Crystal  Symmetry  System  Theory  Remark  Result  observed
Ti2Fe2Rh2ZnAl  #115  -  PBEsol  -  D_calc 8.188 g/cm3; average nearest-neighbor distance ⟨dNN⟩ 2.547 Å; cell length a 4.169 Å; lattice constant c 5.899 Å; mean bond length between the Zn site and its 8 nearest neighbours 2.562 Å  -
Ag2ZnSiSe2Te2  #5  -  HSE06  -  D_calc 5.524 g/cm3; average nearest-neighbor distance ⟨dNN⟩ 2.476 Å; cell length a 13.97 Å; b-axis length 5.851 Å; lattice constant c 5.813 Å; lattice parameter β (conventional cell) 114.0 deg  -
trisilver arsenate  #218  -3% (001) biaxial strain  r2SCAN  -  D_calc 6.739 g/cm3; average nearest-neighbor distance ⟨dNN⟩ 1.932 Å; d_min(O–first shell) 1.709 Å; longest O–neighbour distance in the first coordination sphere 1.709 Å; ε⊥ (normal to the (001) plane) 4.439 %  unstrained Ag3AsO4 (P-43n): density = 6.66 g/cm³ (298 K)
PdFe6  #12  -  r2SCAN  -  D_calc 8.488 g/cm3; average nearest-neighbor distance ⟨dNN⟩ 2.488 Å; cell length a 9.266 Å; b-axis length 2.905 Å; lattice constant c 6.483 Å; lattice parameter β (conventional cell) 98.16 deg  -
ordered Ba0.5Sr0.5Zr0.5Ti0.5O3  #216  +1.5% uniaxial deformation along [001]  r2SCAN  -  D_calc 5.641 g/cm3; average nearest-neighbor distance ⟨dNN⟩ 2.166 Å; d_min(Sr–first shell) 2.865 Å; longest Sr–neighbour distance in the first coordination sphere 2.892 Å; mean lateral strain ε_lat -0.332 %  -
Fe4PtPd  F-43m  +1% uniaxial strain along [001]  PBEsol  -  D_calc 11.80 g/cm3; average nearest-neighbor distance ⟨dNN⟩ 2.478 Å; d_min(Pt–first shell) 2.753 Å; longest Pt–neighbour distance in the first coordination sphere 2.884 Å; mean lateral strain ε_lat -0.321 %  -
ordered Hf0.5Zr1.5PbAs  #164  P-3m1 chemical order, 17% hetero-pairs  r2SCAN  -  D_calc 9.269 g/cm3; average nearest-neighbor distance ⟨dNN⟩ 2.756 Å; cell length a 3.841 Å; lattice constant c 28.50 Å  -
Re4Fe2PtCo3  #99  -  PBEsol  doubtful  D_calc 16.22 g/cm3; average nearest-neighbor distance ⟨dNN⟩ 2.517 Å; cell length a 3.052 Å; lattice constant c 13.50 Å; average distance from the Co site to its first coordination shell 2.671 Å  -
Zn2GePbAs4  #121  -  r2SCAN  -  D_calc 6.020 g/cm3; average nearest-neighbor distance ⟨dNN⟩ 2.486 Å; cell length a 5.843 Å; lattice constant c 11.48 Å; mean bond length between the Pb site and its 4 nearest neighbours 2.728 Å  -
SnZnSe2  #156  -  rev-vdW-DF2  -  D_calc 5.085 g/cm3; average nearest-neighbor distance ⟨dNN⟩ 2.577 Å; cell length a 4.029 Å; lattice constant c 15.89 Å; mean bond length between the Se site and its 3 nearest neighbours 2.577 Å  -
Li3TaNb2Co3Al3  Cc  -  r2SCAN  -  D_calc 6.654 g/cm3; average nearest-neighbor distance ⟨dNN⟩ 2.496 Å; cell length a 7.390 Å; b-axis length 12.66 Å; lattice constant c 7.337 Å; lattice parameter β (conventional cell) 110.2 deg  -
Mg7P3  P63mc  -  r2SCAN  -  D_calc 2.224 g/cm3; average nearest-neighbor distance ⟨dNN⟩ 2.631 Å; cell length a 8.933 Å; lattice constant c 5.683 Å; average distance from the Mg site to its first coordination shell 2.654 Å  -
Cu2CoSn  #216  -  r2SCAN  -  D_calc 9.522 g/cm3; average nearest-neighbor distance ⟨dNN⟩ 2.584 Å; cell length a 5.968 Å; mean bond length between the Cu site and its 8 nearest neighbours 2.584 Å  -
TiMoWO9  #99  -  r2SCAN  -  D_calc 4.643 g/cm3; cell length a 3.789 Å  -
Zr2PdSi2  #127  -  r2SCAN  -  D_calc 6.762 g/cm3; average nearest-neighbor distance ⟨dNN⟩ 2.539 Å; cell length a 6.467 Å; lattice constant c 4.053 Å; minimum Pd–neighbor distance d_min 2.540 Å  -
strontium titanium trioxide  #87  -  r2SCAN  -  D_calc 4.312 g/cm3; average nearest-neighbor distance ⟨dNN⟩ 1.943 Å; cell length a 12.30 Å; lattice constant c 3.738 Å; mean bond length between the Sr site and its 5 nearest neighbours 2.500 Å  SrTiO3 (isometric, Pm-3m): density = 5.13 g/cm³ (single crystal)
C8H4I2O2  C2/c  -  r2SCAN+D3(BJ)  -  D_calc 2.729 g/cm3; average nearest-neighbor distance ⟨dNN⟩ 1.307 Å; cell length a 17.91 Å; b-axis length 4.156 Å; lattice constant c 13.88 Å; lattice parameter β (conventional cell) 114.6 deg  -
Ag5Au3  #10  -  r2SCAN  -  D_calc 13.51 g/cm3; average nearest-neighbor distance ⟨dNN⟩ 2.875 Å; cell length a 7.135 Å; b-axis length 2.884 Å; lattice constant c 7.140 Å; lattice parameter β (conventional cell) 109.0 deg  -
TiTaFeCo  F-43m  -1% biaxial strain in the (001) plane  PBEsol  -  D_calc 10.85 g/cm3; average nearest-neighbor distance ⟨dNN⟩ 2.576 Å; d_min(Ti–first shell) 2.576 Å; longest Ti–neighbour distance in the first coordination sphere 2.576 Å; ε⊥ (normal to the (001) plane) 1.036 %  -
Li3AuCl4  #160  -  PBEsol  -  D_calc 3.534 g/cm3; average nearest-neighbor distance ⟨dNN⟩ 2.344 Å; cell length a 3.867 Å; lattice constant c 39.14 Å; mean bond length between the Au site and its 4 nearest neighbours 2.551 Å  -
Sr2CoAl  #160  -  r2SCAN  -  D_calc 3.393 g/cm3; average nearest-neighbor distance ⟨dNN⟩ 2.838 Å; cell length a 4.195 Å; lattice constant c 25.16 Å; mean bond length between the Co site and its 3 nearest neighbours 2.422 Å  -
LiY2Cu2  P4/mbm  -  r2SCAN  -  D_calc 4.854 g/cm3; average nearest-neighbor distance ⟨dNN⟩ 2.813 Å; cell length a 7.652 Å; lattice constant c 3.644 Å; mean bond length between the Li site and its 14 nearest neighbours 3.319 Å  -
cobalt monotelluride  #87  -  r2SCAN  -  D_calc 8.078 g/cm3; average nearest-neighbor distance ⟨dNN⟩ 2.501 Å; cell length a 9.079 Å; lattice constant c 3.721 Å; mean bond length between the Co site and its 7 nearest neighbours 2.550 Å  CoTe (B8, P63/mmc): density = 8.77 g/cm³
NbMoSiC3  #156  -  r2SCAN  -  D_calc 5.593 g/cm3; average nearest-neighbor distance ⟨dNN⟩ 1.976 Å; cell length a 3.319 Å; lattice constant c 15.74 Å; mean bond length between the Nb site and its 4 nearest neighbours 2.083 Å  -